r2SCAN+rVV10 predicts that polar orthorhombic (Pca21) Hf<sub>0.5</sub>Zr<sub>0.5</sub>O<sub>2</sub> with La on 6.25% of the cation sites and Cl on 3.12% of the anion sites (mechanically free, single Hf<sub>15</sub>Zr<sub>15</sub>La<sub>2</sub>O<sub>62</sub>Cl<sub>2</sub> SQS, monodomain, long axis as 1, polarization as 3, sign of P taken from the fluorite reference) (remark: not checked against measurements) has a piezoelectric constant e33 of -1.51 C/m², a piezoelectric constant e31 of -1.59 C/m², a piezoelectric constant e32 of -1.77 C/m², a piezoelectric constant e15 of -0.22 C/m² and a piezoelectric constant e24 of 0.62 C/m².
PBEsol predicts that wurtzite-type ZnO containing Ga at 12.5% of cation sites and charge-balancing cation vacancies at 6.25% of cation sites (zero stress, one Zn<sub>39</sub>Ga<sub>6</sub>O<sub>48</sub> special quasirandom structure (SQS), single-domain) (remark: not checked against measurements) has a piezoelectric constant e33 of 1.26 C/m², a piezoelectric constant e31 of -0.48 C/m², a piezoelectric constant e15 of -0.43 C/m² and a piezoelectric constant e31,f of a clamped film of -1.10 C/m².
PBEsol predicts that polar o-HfO<sub>2</sub> with 6.25% of the cations replaced by Li and 4.69% of the O sites left vacant as compensation (mechanically free, single Hf<sub>30</sub>Li<sub>2</sub>O<sub>61</sub> SQS, monodomain, long axis as 1, polarization as 3, sign of P taken from the fluorite reference) (remark: not checked against measurements) has a piezoelectric constant e33 of -0.52 C/m², a piezoelectric constant e31 of 0.78 C/m², a piezoelectric constant e32 of -1.24 C/m², a piezoelectric constant e15 of 0.44 C/m² and a piezoelectric constant e24 of 0.97 C/m².
PBEsol gives wurtzite-type ZnO containing In at 8.33% of cation sites and charge-balancing cation vacancies at 4.17% of cation sites (zero stress, one Zn<sub>42</sub>In<sub>4</sub>O<sub>48</sub> special quasirandom structure (SQS), single-domain) (remark: not checked against measurements; the gap is narrow, which makes responses unsure) a piezoelectric constant e33 of 2.23 C/m², a piezoelectric constant e31 of -0.52 C/m², a piezoelectric constant e15 of -0.43 C/m² and a piezoelectric constant e31,f of a clamped film of -1.95 C/m².
LDA predicts that Nd-doped wurtzite GaN with Nd on 33.3% of cation sites (zero stress, one Ga<sub>32</sub>Nd<sub>16</sub>N<sub>48</sub> special quasirandom structure (SQS), single-domain) (remark: not checked against measurements) has a piezoelectric constant e33 of 1.39 C/m², a piezoelectric constant e31 of -0.86 C/m², a piezoelectric constant e15 of -0.50 C/m² and a piezoelectric constant e31,f of a clamped film of -1.57 C/m².